{"formula": "O-site F dopant in a-InGaZnO4", "case": "at an O site originally bonded to Ga at 1.88 Å, Zn at 2.06 Å, Ga at 2.15 Å, In at 2.18 Å", "xc": "HISS", "remark": "a learned potential made the glass; not checked against measurements; one site in one model; may include the glass's own relaxation", "E_CBM - E(+1/−1) [eV]": -0.88}